Within r2SCAN ΔSCF on HSE06 geometries, a Si atom (bonded to 3 O at 1.60 to 1.66 Å and 1 Si at 2.38 Å; 1.4 Å from the defect's centre; 1.4 Å into the amorphous SiO2 from the interface) at an O vacancy (charge 0; 1.9 Å into the amorphous SiO2 from the interface) in a stack of m-phase HfO2(001) on an amorphous SiO2 layer (remark: atoms' shifts narrowly missed their lab check; one small model of the interface; the frozen core made Si's shifts 12% too large in test molecules) is found to have a silicon 2p binding energy minus its average over the interior of the amorphous SiO2 lacking the defect of -1.12 eV. Within HSE06 ΔSCF, a Si atom (bonded to 1 P at 2.33 Å and 3 Si at 2.37 to 2.42 Å; bonded to the added P; 1.6 Å into the Si from the interface) at a Si dangling bond (backed by two Si and one O) with P in place of the Si (charge 0; 0.4 Å into the Si from the interface) in a stack of HfO2 on (001)-oriented Si (remark: atoms' shifts narrowly missed their lab check; one small model of the interface; the frozen core made Si's shifts 12% too large in test molecules) is found to have a Si 2p core-level binding-energy shift ΔE_B from the average peak position inside the pristine silicon of 0.29 eV. Within r2SCAN ΔSCF, a Si–N defect pair (Si(La)–N(O)) in hexagonal lanthana in P-3m1 (charge -2, on the O site with 6 La at 2.73 Å, atom: Si with 2 O at 1.76 Å, 1 N at 1.81 Å and 4 La at 3.20 to 3.25 Å, part of the defect) (remark: such values missed their lab check; the frozen core may make Si's shifts 10 to 20% too large) is found to have a Si 2p core-level shift with respect to Si_La in the +1 charge state of -2.45 eV, a Si 2p initial-state CLS vs. Si_La (q = +1) of -1.59 eV and a final-state relaxation contribution to the Si 2p BE shift (reference: Si on the La sublattice at charge +1) of -0.86 eV. A Si atom (bonded to 3 O at 1.56 Å; 2.1 Å from the defect's centre; 3.9 Å into the amorphous SiO2 from the interface at the Ga face (0001) of GaN) at an O vacancy (charge +2; 2.5 Å into the amorphous SiO2 from the interface at the Ga face (0001) of GaN) in a stack of SiO2/GaN (polar faces) was studied in r2SCAN ΔSCF on HSE06 geometries (remark: atoms' shifts narrowly missed their lab check; one small model of the interface; a bond of the stack has broken; this charge may be bound only by the small cell; the frozen core made Si's shifts 12% too large in test molecules), where its Si 2p CLS vs. the same atom with the defect absent equals 2.51 eV.